Calculated properties

We ran PBEsol on Y3Ir2Au [P4/mmm] and found that its incompressibility is 121 GPa.
When Ca3ZnO4 [Pm] is calculated with mBEEF, the formation energy is -2.66 eV per atom.
When Cd3ZnS3Te [P3m1] (+3% biaxial strain in the (0001) plane) is calculated with LDA, the strain-induced change in total energy is 12.53 meV per atom and the average in-plane stress (σxx + σyy)/2 (tensile > 0) is 2.581 GPa.
When NaCl-type SrO is calculated with PBEsol, the average ε∞ is 3.868, the zero-frequency electronic refractive index (directional average) is 1.967 and the birefringence Δn (ne − no) is 0.000. Experimentally, it has an electronic permittivity of 3.31 (square of refractive index) and a refractive index of 1.867 (at 600 nm).
We ran EV93 on BaMgPH [P63mc] (-2% biaxial strain in the (0001) plane) and found that its average ε∞ is 6.113 and its zero-frequency electronic refractive index (directional average) is 2.473.
When MgMoSe4 [P2/c] is calculated with r2SCAN, the density of electronic states g(E) within roughly 0.4 eV on either side of the Fermi level is 0.366 states/eV per atom.
When V2AuCu [P4/mmm] is calculated with r2SCAN+SOC, the density of electronic states g(E) within roughly 0.2 eV on either side of the Fermi level is 1.012 states/eV per atom and the Fermi-surface average of vF is 3.147 10⁵ m/s.
We ran r2SCAN+D3(BJ) on GaAsO4 [F-43m] and found that its formation energy is -1.50 eV per atom. As measured, GaAsO4 (P3121) has a formation enthalpy of -240.6 kcal/mol (298 K).
We ran r2SCAN on NbCoPdSi2 [I-4m2] and found that its density of electronic states g(E) within roughly 0.2 eV on either side of the Fermi level is 0.445 states/eV per atom, its spin polarization P close to the Fermi level is -11.12 % and its largest local magnetic moment (spin contribution) is 1.023 μ_B.
We ran PBEsol on RaP2O6 [P-31m] (remark: without LO-TO splitting) and found that its highest-frequency Γ mode without LO–TO splitting is 891 1/cm.
When Zn2C [P6_3/mmc] is calculated with HSE06, the formation energy is 1.01 eV per atom.
We ran LDA on Co2MnNiB2 [Fmm2] and found that its density of electronic states g(E) within roughly 0.4 eV on either side of the Fermi level is 0.934 states/eV per atom, its spin polarization P close to the Fermi level is -29.99 % and its largest local magnetic moment (spin contribution) is 2.327 μ_B.
We ran PET-OMAD-S (machine-learned potential) on MgHgO2 [R-3m] and found that its elastic stiffness coefficient c11 is 137.7 GPa, its elastic stiffness coefficient c12 is 46.56 GPa, its elastic stiffness coefficient c13 is 56.11 GPa, its elastic stiffness coefficient c33 is 402.6 GPa and its elastic stiffness coefficient c44 is -8.63 GPa.
We ran r2SCAN on TiNbC2 [Pmm2] and found that its formation energy is -0.26 eV per atom.
When Cu3Cd [Pm-3m] is calculated with N12-SX, the density of electronic states g(E) within roughly 0.2 eV on either side of the Fermi level is 0.224 states/eV per atom.
We ran HSE06 on Mg5ZnSe2Te4 [P3m1] and found that its effective mass of electrons is 0.18 m0.
When Rh4Zn3Al [I4/mmm] is calculated with PBEsol, the density of electronic states g(E) within roughly 0.2 eV on either side of the Fermi level is 0.412 states/eV per atom, the G_Hill is 95.82 GPa, the Young's modulus (Voigt–Reuss–Hill average) is 248.7 GPa, the elastic stiffness coefficient c11 is 348.9 GPa, the elastic stiffness coefficient c12 is 105.8 GPa and the elastic stiffness coefficient c13 is 159.6 GPa.
We ran MACE-MPA-0 (machine-learned potential) on VMoTaO6 [P4_2nm] (remark: not the ground state) and found that its incompressibility is 212 GPa.
When Sr2MoO5 [C2] (at 6 GPa) is calculated with HSE06, the V/N is 15.9 Å^3/atom.
When Nb4VCN4 [P-6m2] is calculated with PBEsol+DMFT, the maximum long-time d-shell magnetic moment in the paramagnetic phase is 0.091 μ_B, the max. d-shell μ_inst is 1.694 μ_B and the m*/m_band is 1.104.
We ran PET-OMAD-S (machine-learned potential) on half-Heusler ScNiSb and found that its isotropic Poisson ratio (VRH) is 0.257, its aggregate compressional wave velocity VP is 5.311 km s⁻¹, its aggregate shear-wave velocity VS is 3.039 km s⁻¹ and its Debye temperature (elastic) is 381.4 K.
We ran MACE-MPA-0 (machine-learned potential) on Cu2PdZn3 [P4/mmm] and found that its V/N is 13.5 Å^3/atom.
We ran SevenNet-0 (machine-learned potential) on ZrPdNiSn [F-43m] and found that its V/N is 17.2 Å^3/atom.
We ran r2SCAN on Rh2CuSi [P4/mmm] and found that its a-axis length is 2.876 Å, its unit-cell edge length c is 6.095 Å, its mass density is 9.798 g cm⁻³ and its mean nearest-neighbour (NN) spacing is 2.503 Å.
When W2N [R-3m] (at 8 GPa) is calculated with r2SCAN, the a-axis length is 2.856 Å, the unit-cell edge length c is 15.05 Å, the mass density is 17.89 g cm⁻³, the mean nearest-neighbour (NN) spacing is 2.151 Å and the mean distance d_avg of the 3 nearest atoms from the W site is 2.151 Å. Measurements on W2N (cubic, Fm-3m) at ambient pressure find a density of 17.7 g/cm³.
We ran PET-MAD-S 1.6 (machine-learned potential) on ScTa5 [Cmmm] and found that its incompressibility is 132 GPa.
When AgAlGeO4 [I-4] is calculated with TASK, the effective mass of electrons is 0.46 m0.
When K2SeCl4 [I4/mmm] (on the lattice of K2TeCl4) is calculated with LDA (VWN), the calculated minimum direct energy gap is 2.143 eV.
We ran PBEsol on CdGePAs [I2_12_12_1] and found that its lowest q = 0 optical phonon frequency ν_opt (minus sign if imaginary) is 48.94 1/cm.
When ZrFe4Au [F-43m] (-1.5% biaxial strain in the (001) plane, other dimensions held) is calculated with PBEsol (remark: without LO-TO splitting), the highest-frequency Γ mode without LO–TO splitting is 339 1/cm.
We ran r2SCAN+SOC on La3AuN3 [P4/mmm] and found that its density of electronic states g(E) within roughly 0.2 eV on either side of the Fermi level is 0.246 states/eV per atom.
We ran LDA on MgZr3N [Pmmm] (at 8 GPa) and found that its density of electronic states g(E) within roughly 0.2 eV on either side of the Fermi level is 0.609 states/eV per atom.